Computed values

formula; system; functional; remark; result
amorphous In-Zn-O with In:Zn = 1:1; "O atom (bonded to 3 In; 3.16 Å from the defect) at an O vacancy with one H 3.4 Å away (charge -1; as H on metal; the missing O was bonded to 3 In and 1 Zn; the metals nearest to the vacant site are Zn at 1.6 Å, In at 1.9 Å, In at 1.9 Å, In at 2.8 Å and In at 3.4 Å)"; DFT-r2SCAN; "not checked against measurements; a learned potential made the glass; it may ionize in a larger cell; metals trap two of the electrons, and in HSE06 such forms are almost never as stable as charge +1; without the cell's charged background, about 0.2 eV higher per unit of positive charge; with the core hole its sign may differ"; "O 1s binding energy shift in the initial-state approximation, relative to the O mean in the pristine film -0.34 eV; initial-state O 1s core-level shift (CLS) from the same atom's binding energy in the pristine structure -0.23 eV"
Rh(acac)(CO)2 adsorbed on Rh(100); acac: acetylacetonate; rev-vdW-DF2; -; "ΔE_ZPE,ads -0.1 eV; net QTAIM charge on the adsorbate -0.79 e; work function shift on adsorption at 1 adsorbate per 1.82 nm² -0.25 eV; ω_max of the adsorbate (harmonic) 3065 cm⁻¹"